At the PBEsol (partly with r2SCAN force constants) + T-matrix and Boltzmann transport level, the Sc(C) defect in zinc-blende carborundum (defect charge +1, off-center Sc resembling an interstitial next to a vacancy, scattering by free carriers excluded, 1e20 defects per cm³) (remark: the same calculation in r2SCAN missed its lab check on dopants that give free carriers; the defect's scattering is probably a little low; from a small supercell, whose images affect the defect strongly) shows a mean inverse phonon lifetime at 2 THz from defect-induced force-constant changes alone of 0.53 ns⁻¹, a mean inverse phonon lifetime at 3 THz from defect-induced force-constant changes alone of 3.4 ns⁻¹, a mean inverse phonon lifetime at 4 THz from defect-induced force-constant changes alone of 16 ns⁻¹, a mean inverse phonon lifetime at 6 THz from defect-induced force-constant changes alone of 260 ns⁻¹, a mean inverse phonon lifetime at 8 THz from defect-induced force-constant changes alone of 210 ns⁻¹ and a mean inverse phonon lifetime at 12 THz from defect-induced force-constant changes alone of 220 ns⁻¹.
According to HSE06 (partly with r2SCAN force constants) + T-matrix and Boltzmann transport, the Ag(Si) defect in diamond cubic elemental silicon ([defect] = 1×10²⁰ cm⁻³, q = +1, ignoring scattering from mobile carriers) (remark: the same calculation in r2SCAN missed its lab check on dopants that give free carriers; rough, as its electronic state depends on the k-points; rough, as an atom is too loosely held to be harmonic; the force constants are rough) has a mean inverse phonon lifetime at 1 THz from defect-induced force-constant changes alone of 5.0 ns⁻¹, a mean inverse phonon lifetime at 1.5 THz from defect-induced force-constant changes alone of 150 ns⁻¹, a mean inverse phonon lifetime at 2 THz from defect-induced force-constant changes alone of 230 ns⁻¹, a mean inverse phonon lifetime at 3 THz from defect-induced force-constant changes alone of 200 ns⁻¹, a mean inverse phonon lifetime at 4 THz from defect-induced force-constant changes alone of 180 ns⁻¹ and a mean inverse phonon lifetime at 6 THz from defect-induced force-constant changes alone of 140 ns⁻¹.
According to r2SCAN + T-matrix and Boltzmann transport, the Cu(C) defect in cubic diamond (carbon) (1×10^20 uncharged defects per cm³, each with 3 unpaired electrons) (remark: this method missed its lab check; leaves out scattering by the defect's spin or reorientation) has a mean inverse phonon lifetime at 4 THz from defect-induced force-constant changes alone of 0.21 ns⁻¹, a mean inverse phonon lifetime at 6 THz from defect-induced force-constant changes alone of 1.2 ns⁻¹, a mean inverse phonon lifetime at 8 THz from defect-induced force-constant changes alone of 4.5 ns⁻¹, a mean inverse phonon lifetime at 12 THz from defect-induced force-constant changes alone of 100 ns⁻¹, a mean inverse phonon lifetime at 16 THz from defect-induced force-constant changes alone of 140 ns⁻¹ and a mean inverse phonon lifetime at 24 THz from defect-induced force-constant changes alone of 93 ns⁻¹.
At the HSE06 (partly with r2SCAN force constants) + T-matrix and Boltzmann transport level, the As(Al) defect in w-aluminium nitride (1×10²⁰ cm⁻³ defects in the -2 charge state, As displaced from the lattice site on relaxation, without phonon–carrier scattering) (remark: the same calculation in r2SCAN missed its lab check on dopants that give free carriers; the defect's scattering is probably a little low; from a small supercell, whose images affect the defect strongly) shows a mean inverse phonon lifetime at 2 THz from defect-induced force-constant changes alone of 3.0 ns⁻¹, a mean inverse phonon lifetime at 3 THz from defect-induced force-constant changes alone of 39 ns⁻¹, a mean inverse phonon lifetime at 4 THz from defect-induced force-constant changes alone of 190 ns⁻¹, a mean inverse phonon lifetime at 6 THz from defect-induced force-constant changes alone of 160 ns⁻¹, a mean inverse phonon lifetime at 8 THz from defect-induced force-constant changes alone of 190 ns⁻¹ and a mean inverse phonon lifetime at 12 THz from defect-induced force-constant changes alone of 160 ns⁻¹.
According to r2SCAN + T-matrix and Boltzmann transport, the Ca(Ga) defect in β-gallia (1×10²⁰ defects per cm³ on octahedral gallium sites, each of charge -1, ignoring scattering by free electrons and holes) (remark: this method missed its lab check on dopants that give free carriers; the defect's scattering is probably a little low; the longest shear waves are probably too slow) has a mean inverse phonon lifetime at 1 THz from defect-induced force-constant changes alone of 0.26 ns⁻¹.
At the HSE06 (partly with r2SCAN force constants) + T-matrix and Boltzmann transport level, the F(As) defect in zinc-blende gallium(III) arsenide (q = 0, F displaced into an interstitial–vacancy-like geometry, n_def = 1 × 10²⁰ cm⁻³) (remark: the same calculation in r2SCAN missed its lab check) shows a mean inverse phonon lifetime at 0.5 THz from defect-induced force-constant changes alone of 0.11 ns⁻¹, a mean inverse phonon lifetime at 1 THz from defect-induced force-constant changes alone of 2.5 ns⁻¹, a mean inverse phonon lifetime at 1.5 THz from defect-induced force-constant changes alone of 49 ns⁻¹, a mean inverse phonon lifetime at 2 THz from defect-induced force-constant changes alone of 85 ns⁻¹, a mean inverse phonon lifetime at 3 THz from defect-induced force-constant changes alone of 83 ns⁻¹ and a mean inverse phonon lifetime at 4 THz from defect-induced force-constant changes alone of 120 ns⁻¹.
At the r2SCAN + T-matrix and Boltzmann transport level, B replacing Zn in zinc oxide (ZnO) (q = +1, defect density 1×10²⁰ cm⁻³, without phonon-carrier scattering) (remark: this method missed its lab check on dopants that give free carriers; the defect's scattering is probably a little low; the longest shear waves are probably too slow) shows a mean inverse phonon lifetime at 0.5 THz from defect-induced force-constant changes alone of 0.061 ns⁻¹ and a mean inverse phonon lifetime at 1 THz from defect-induced force-constant changes alone of 0.64 ns⁻¹.
According to PBEsol (partly with r2SCAN force constants) + T-matrix and Boltzmann transport, the C(O) defect in monoclinic hafnium dioxide (P2₁/c, No. 14) (C relaxed away from the three-coordinate oxygen site, resembling a vacancy–interstitial complex, +4 charge state, 1×10²⁰ defects per cm³, electron–phonon scattering not included) (remark: the same calculation in r2SCAN missed its lab check on dopants that give free carriers; the defect's scattering is probably a little low; the host's anharmonic force constants fit less well than usual) has a mean inverse phonon lifetime at 1.5 THz from defect-induced force-constant changes alone of 20 ns⁻¹, a mean inverse phonon lifetime at 2 THz from defect-induced force-constant changes alone of 77 ns⁻¹, a mean inverse phonon lifetime at 3 THz from defect-induced force-constant changes alone of 120 ns⁻¹, a mean inverse phonon lifetime at 4 THz from defect-induced force-constant changes alone of 130 ns⁻¹, a mean inverse phonon lifetime at 6 THz from defect-induced force-constant changes alone of 160 ns⁻¹ and a mean inverse phonon lifetime at 8 THz from defect-induced force-constant changes alone of 170 ns⁻¹.
According to r2SCAN + T-matrix and Boltzmann transport, the Hᵢ defect in BN (boron nitride) (F4̄3m, No. 216) ([defect] = 1×10²⁰ cm⁻³, q = +1, ignoring scattering from mobile carriers) (remark: this method missed its lab check on dopants that give free carriers; the defect's scattering is probably a little low; rough, as an atom is too loosely held to be harmonic) has a mean inverse phonon lifetime at 3 THz from defect-induced force-constant changes alone of 0.20 ns⁻¹, a mean inverse phonon lifetime at 4 THz from defect-induced force-constant changes alone of 0.69 ns⁻¹, a mean inverse phonon lifetime at 6 THz from defect-induced force-constant changes alone of 5.1 ns⁻¹, a mean inverse phonon lifetime at 8 THz from defect-induced force-constant changes alone of 35 ns⁻¹, a mean inverse phonon lifetime at 12 THz from defect-induced force-constant changes alone of 91 ns⁻¹ and a mean inverse phonon lifetime at 16 THz from defect-induced force-constant changes alone of 59 ns⁻¹.
According to r2SCAN + T-matrix and Boltzmann transport, the Si(In) defect in bixbyite indium sesquioxide (In position of site symmetry S₆, defect charge +1, defect density 1E20/cm³, electron-phonon scattering not included) (remark: this method missed its lab check on dopants that give free carriers; the defect's scattering is probably a little low) has a mean inverse phonon lifetime at 0.5 THz from defect-induced force-constant changes alone of 0.0069 ns⁻¹, a mean inverse phonon lifetime at 1 THz from defect-induced force-constant changes alone of 0.11 ns⁻¹, a mean inverse phonon lifetime at 1.5 THz from defect-induced force-constant changes alone of 0.65 ns⁻¹, a mean inverse phonon lifetime at 2 THz from defect-induced force-constant changes alone of 2.7 ns⁻¹, a mean inverse phonon lifetime at 3 THz from defect-induced force-constant changes alone of 25 ns⁻¹ and a mean inverse phonon lifetime at 4 THz from defect-induced force-constant changes alone of 45 ns⁻¹.
According to HSE06 (partly with r2SCAN force constants) + T-matrix and Boltzmann transport, the Ge(Al) defect in alpha-aluminium oxide (R3̄c, No. 167) (1×10²⁰ cm⁻³ defects in the -3 charge state, Ge displaced from the lattice site on relaxation, without phonon–carrier scattering) (remark: the same calculation in r2SCAN missed its lab check on dopants that give free carriers; the defect's scattering is probably a little low) has a mean inverse phonon lifetime at 2 THz from defect-induced force-constant changes alone of 4.9 ns⁻¹, a mean inverse phonon lifetime at 3 THz from defect-induced force-constant changes alone of 34 ns⁻¹, a mean inverse phonon lifetime at 4 THz from defect-induced force-constant changes alone of 200 ns⁻¹, a mean inverse phonon lifetime at 6 THz from defect-induced force-constant changes alone of 380 ns⁻¹, a mean inverse phonon lifetime at 8 THz from defect-induced force-constant changes alone of 270 ns⁻¹ and a mean inverse phonon lifetime at 12 THz from defect-induced force-constant changes alone of 300 ns⁻¹.
According to r2SCAN + T-matrix and Boltzmann transport, the S(N) defect in wurtzite gallium(III) nitride ([defect] = 1×10²⁰ cm⁻³, q = +1, ignoring scattering from mobile carriers) (remark: this method missed its lab check on dopants that give free carriers; the defect's scattering is probably a little low) has a mean inverse phonon lifetime at 1 THz from defect-induced force-constant changes alone of 0.015 ns⁻¹, a mean inverse phonon lifetime at 1.5 THz from defect-induced force-constant changes alone of 0.089 ns⁻¹, a mean inverse phonon lifetime at 2 THz from defect-induced force-constant changes alone of 0.36 ns⁻¹, a mean inverse phonon lifetime at 3 THz from defect-induced force-constant changes alone of 4.2 ns⁻¹, a mean inverse phonon lifetime at 4 THz from defect-induced force-constant changes alone of 57 ns⁻¹ and a mean inverse phonon lifetime at 6 THz from defect-induced force-constant changes alone of 38 ns⁻¹.